Computed values

[HSE06 hybrid DFT] N on C's site with added H near the interface of nitrided SiO2 on the polar faces of 4H-SiC, interface 1 of nitrided SiO2 on Si-face 4H-SiC (0001), 3.8 Å into the 4H-SiC (remark: one site in one model): net spin moment, q = 0 = 0.00 μ_B